HSE06 gives CeZnV₂O₈ (C2/m, No. 12) a ΔE_f of -2.51 eV atom⁻¹.

r2SCAN predicts that Ba₂Bi₂O₅ (Pnma, No. 62) has a ΔE_f of -2.09 eV atom⁻¹.